Calculated properties

HSE06 gives antimony on the tellurium site (site 2 of 3) in Cd<sub>6</sub>SSe<sub>2</sub>Te<sub>3</sub> (Cm) (16.7% Sb doping) (remark: doubtful: the moment doesn't fit the electron count, so bands are partly filled on this k-mesh) a theoretical widest gap near the Fermi level of 0.466 eV, a theoretical gap between filled and empty levels of 0.000 eV, a net spin moment of the cell of 0.502 μB and a largest spin moment on one atom of 0.199 μB.
r²SCAN gives TiRhAs (F-43m) a formation energy of -1.0 eV/atom.
LDA gives a neutral Pd vacancy (site 5 of 7) in Pd14CuBi (Amm2) (32-atom cell, from the pure elements) (remark: doubtful: it includes the strain energy of another functional's geometry) a formation energy of 2.0 eV.
PBEsol gives the (010) surface of TaWSi (Ima2) (6.0 Å film) a surface energy of 3.3 J/m2.